Calculated properties

crystal; symmetry; theory; 3d orbital population per Mn atom (occupied states); DOS-weighted average of E − E_F over occupied Mn 3d states [eV]; 5s orbital population per In atom (occupied states); DOS-weighted average of E − E_F over occupied In 5s states [eV]; 5p orbital population per In atom (occupied states); 3d orbital population per Cr atom (occupied states)
MnInCrSe3; Cmcm; r²SCAN; 5.4; -3.37; 1.7; -4.05; 1.3; 4.8